First-principles data

## AsMn2Te2 [R-3m]
r²SCAN+rVV10 results
volume: 22.9 Å³ per atom

## CrMgMn5O24P6 [P1]
r²SCAN+U results
electrons per atom (filled shells, Mn 3d): 5.0
band centre from the valence band top (filled shells, Mn 3d): -3.13 eV
electrons per atom (filled shells, Cr 3d): 4.0
band centre from the valence band top (filled shells, Cr 3d): -2.38 eV
electrons per atom (filled shells, P 3p): 1.0
band centre from the valence band top (filled shells, P 3p): -5.85 eV